Q: What does r2SCAN+rVV10 give for Fm-3m LiBr(100) on R-3m Ba2NF(10-14)?
A: The work of separation (WoS) is 0.694 J/m2, the closest atomic contact across the interface is 1.93 Å and the interface dipole is 1.94 eV.

Q: What does r2SCAN+rVV10 give for a cadmium sulfide (11-20) (P6_3mc)/scandium oxide (100) (Ia-3) stack?
A: The work of separation (WoS) is 1.03 J/m2, the closest atomic contact across the interface is 2.10 Å and the interface dipole is 1.61 eV.

Task: estimate the r2SCAN+rVV10 result for a cadmium fluoride (111) (Fm-3m)/zinc sulfide (111)A (F-43m) stack, lattice match 2.
Answer: work of separation (WoS) 0.860 J/m2, closest atomic contact across the interface 2.09 Å and interface dipole 0.0544 eV

Q: What does r2SCAN+rVV10 give for F-43m BAs(100) on P213 OsSi(100), fit 2?
A: The work of separation (WoS) is 2.83 J/m2 and the closest atomic contact across the interface is 2.33 Å.